First-principles data

MS2 gives ordered Sc<sub>0.5</sub>Al<sub>0.5</sub>N (P4/mmm) a calculated E<sub>g</sub> of 1.08 eV. DFT-PBE predicts that WMoPt3Al7 (P312) has a calculated E<sub>g</sub> of 0.00 eV. r2SCAN+SOC gives Hf2VTiSi4 (Pm) a calculated E<sub>g</sub> of 0.00 eV. PBE+D3(BJ) predicts that TaWMo<sub>2</sub>Se<sub>8</sub> (P-6m2) (-1.5% (11-20) biaxial strain, out-of-plane dimension fixed) has a calculated E<sub>g</sub> of 0.00 eV.